[rev-vdW-DF2] (101) surface of low cristobalite (SiO2) carrying 2.4 Me3SiO and 2.4 OH groups per nm², band of the rock of CH3 bonded to Si (mixed with the antisymmetric Si-C stretch of CH3 bonded to Si; motion of the slab's own bonds; the 2nd highest in wavenumber of 3 such; 5 modes per cell) at the reacting site after the step O-H* + HfCl4 → O-HfCl3* + HCl, 1.6 nm² cell (remark: not checked against measurements; one of several forms of this termination; the product may have lower forms; less sure, as it couples to atoms that were held): out-of-plane IR intensity per cell = 36 km/mol